With DFT-LDA, we obtain for ZnCd4STe4 (Cm) a calculated bandgap of 0.4 eV.
With GGA-PBEsol, we obtain for indium gallium phosphide (InGa5P6) (P-4m2) (fixed InGa5As6 cell) a calculated bandgap of 0.6 eV.
With SCAN, we obtain for the W-Nb-Ru-Ni compound WNbRuNi (Pmmm) a calculated bandgap of 0.0 eV.
With HISS, we obtain for the Fe-Zn compound Fe3Zn (Pm-3m) a calculated bandgap of 0.0 eV.